Computed values

formula  space group  case  method  remark  energy of substitution [eV]
orthorhombic Ni₂Zr₂GeSb  Fdd2, #43  Ta-for-Zr substitution, 1 in 8  GGA-PBEsol  -  2.03
orthorhombic ZnCdGeO₄  Imma, #74  In-for-Zn substitution, 1 in 4  OFR2  doubtful: it includes the strain energy of another functional's geometry  0.35
tetragonal TaHfSe  P4/nmm, #129  Nb-for-Ta substitution, 1 in 8  r²SCAN+D3(BJ)-ATM  -  -0.08
L12 PtFe₃  -  Sn-for-Pt substitution, 1 in 8  BEEF-vdW  doubtful: it includes the strain energy of another functional's geometry  0.77
triclinic Sn₃Ti₂SSe₉  P1, #1  Br-for-Se substitution (site 6 of 9), 1 in 18  N12  doubtful: it includes the strain energy of another functional's geometry  -0.94
Mg3YCu8  Cm  Mn substituting for Cu (site 1 of 4), 1 in 24  PET-OMat-S (machine-learned potential)  -  0.76
monoclinic Ni₇Sc₃P₄  C2/m, #12  Pt-for-Ni substitution (site 2 of 4), 1 in 14  r²SCAN  -  0.10
tetragonal Ga₄Ba  I4/mmm, #139  La-for-Ba substitution, 1 in 5  r²SCAN+D3(BJ)  -  -0.28
cubic PdSe₂  -  Be-for-Pd substitution, 1 in 8  GGA-PBEsol  -  0.31
hexagonal Ir₂Mg₄GeSi  P6̄m2, #187  Bi-for-Ge substitution, 1 in 4  r²SCAN  -  1.80
enargite-type Cu₃SbS₄  -  Si-for-Cu substitution (site 1 of 2), 1 in 12  HSE  -  0.66
orthorhombic Ga₈CuMg₂  Cmmm, #65  In-for-Ga substitution (site 1 of 3), 1 in 24  N12  doubtful: it includes the strain energy of another functional's geometry  0.34